* bare TiN(100), reaction HfCl4 → HfCl3* + Cl* at a full inhibitor layer of 3-hexyne (bound by hexyne → C6H9* + ½ H2; 2.8 per nm²), less one molecule per cell,, 1.78 nm² cell: r2SCAN+rVV10 (remark: its electronic state is in doubt) reacting Hf-Cl distance at the transition state 3.89 Å, reacting Hf-Ti distance at the transition state 3.24 Å, reacting Cl-Ti distance at the transition state 3.05 Å
* bare Ru(0001), reaction HfCp2Cl2 → Hf(C5H5)2Cl* + Cl* (HfCp2Cl2 = dichlorobis(cyclopentadienyl)hafnium) at a full inhibitor layer of butanethiol (bound by BuSH → C4H9S* + ½ H2; 5.7 per nm²), less one molecule per cell,, 1.57 nm² cell: r2SCAN+rVV10 (remark: its electronic state is in doubt) reacting Hf-Cl distance at the transition state 3.34 Å, reacting Cl-Ru distance at the transition state 2.45 Å
* disordered RuO2 layer on Ru(0001), with 3.8 OH per nm² (a model of ruthenium's native oxide), reaction HfCl4 → HfCl3* + Cl* at a full inhibitor layer of acetic acid (bound by AcOH + OH* → C2H3O2* + H2O; 3.8 per nm²), less one molecule per cell,, 1.57 nm² cell: r2SCAN+rVV10 (remark: one patch of a glass that a learned potential made; the reference layer relaxed to a lower form) reacting Hf-Cl distance at the transition state 3.16 Å, reacting Cl-Ru distance at the transition state 2.41 Å
* bare tungsten(110), reaction HfCl4 → HfCl3* + Cl* at a full inhibitor layer of tris(dimethylamino)(methyl)silane (bound by SiMe(NMe2)3 → SiC5H15N2* + C2H6N*; 1.3 per nm²), less one molecule per cell,, surface cell area 1.48 nm²: r2SCAN+rVV10 reacting Hf-Cl distance at the transition state 3.04 Å, reacting Hf-W distance at the transition state 3.10 Å, reacting Cl-W distance at the transition state 2.47 Å
* bare platinum(111), reaction HfCl4 → HfCl3* + Cl* at a full inhibitor layer of (dimethylamino)trimethylsilane (bound by SiMe3(NMe2) → SiC5H14N* + ½ H2; 1.8 per nm²), less one molecule per cell,, surface cell area 1.67 nm²: r2SCAN+rVV10 (remark: an unconfirmed saddle) reacting Hf-Cl distance at the transition state 3.70 Å, reacting Hf-Pt distance at the transition state 3.99 Å, reacting Cl-Pt distance at the transition state 2.33 Å
* bare cobalt(0001), reaction HfCl4 → HfCl3* + Cl* at a full inhibitor layer of 3-hexyne (bound by hexyne → C6H9* + ½ H2; 3.4 per nm²), less one molecule per cell,, surface cell area 1.47 nm²: r2SCAN+rVV10 reacting Hf-Cl distance at the transition state 3.00 Å, reacting Cl-Co distance at the transition state 2.27 Å
* bare Mo(110), reaction HfCl4 → HfCl3* + Cl* at a full inhibitor layer of butylphosphonic acid (bound by BuPO3H2 → PC4H10O3* + ½ H2; 5.9 per nm²), less one molecule per cell,, 1.54 nm² cell: r2SCAN+rVV10 (remark: an unconfirmed saddle; the reference layer relaxed to a lower form) reacting Hf-Cl distance at the transition state 3.29 Å, reacting Cl-Mo distance at the transition state 2.59 Å